Computed values

Formula  Symmetry  System  Theory  Result
delta-FeAl3Si2  Pbcn  Zn dopant on an Al site (10-fold site), 1/12 substitution  GGA-PBEsol  density of states within about 0.4 eV of the Fermi level 0.281 states/eV per atom
hexagonal In1 La1 Pd1 Pt1  P-6m2  Ni dopant on a Pt site, 1/8 substitution  HSE06 hybrid DFT  density of states within about 0.4 eV of the Fermi level 0.397 states/eV per atom
tetragonal Ge1 Hf2  I4/mcm  -  HSE06 hybrid DFT  density of states within about 0.4 eV of the Fermi level 0.294 states/eV per atom
rhombohedral Se3 Ti2  R-3  -  SCAN  density of states within about 0.4 eV of the Fermi level 0.637 states/eV per atom
rhombohedral Ba1 Pt1 Sr1 Zn1  R3m  neutral Ba antisite on the Sr site, 28-atom supercell  r2SCAN meta-GGA  density of states within about 0.4 eV of the Fermi level 0.712 states/eV per atom
monoclinic Pt1 S1 Te1  P21/m  -  sX-LDA  density of states within about 0.4 eV of the Fermi level 0.287 states/eV per atom
NbMoSe4  R3m  -  DFT-LDA  density of states within about 0.4 eV of the Fermi level 0.408 states/eV per atom
hexagonal In2 Ni1 Y6  P-62m  neutral Y-site vacancy (14-fold site), 27-atom supercell  r2SCAN meta-GGA  density of states within about 0.4 eV of the Fermi level 1.116 states/eV per atom
rock-salt zirconium(III) nitride  Fm-3m  Y dopant on a Zr site, 1/16 substitution  GGA-PBEsol  density of states within about 0.4 eV of the Fermi level 0.310 states/eV per atom
cubic Ba2 O6 Sc1 Zr1  Fm-3m  neutral interstitial Zr, 30-atom supercell  GGA-PBEsol  density of states within about 0.4 eV of the Fermi level 0.104 states/eV per atom
rhombohedral Au1 Rh3 Y2  R-3m  Cd dopant on an Au site, 1/4 substitution  r2SCAN+rVV10  density of states within about 0.4 eV of the Fermi level 0.732 states/eV per atom
tetragonal dizirconium silicide  I4/mcm  Ni dopant on a Si site, 1/8 substitution  HSE06 hybrid DFT  density of states within about 0.4 eV of the Fermi level 0.534 states/eV per atom
monoclinic C1 Ge6 Sn5  Cm  neutral Sn antisite on the Ge site (site 5 of 6), 36-atom supercell  optB88-vdW  density of states within about 0.4 eV of the Fermi level 0.136 states/eV per atom
Nb3Au2  I4/mmm  W substituting for Nb (next to 2 Au and 12 Nb), 6.67% W  GGA-PBEsol  density of states within about 0.4 eV of the Fermi level 0.627 states/eV per atom
CuFe4Pd2Ni  P4/mmm  -  r2SCAN meta-GGA  density of states within about 0.4 eV of the Fermi level 0.639 states/eV per atom; spin polarisation near the Fermi level -56.21 %; largest spin moment on one atom 3.030 μB
tetragonal Ga1 In3 Zr12  P4/mmm  -  DFT-LDA  density of states within about 0.4 eV of the Fermi level 0.965 states/eV per atom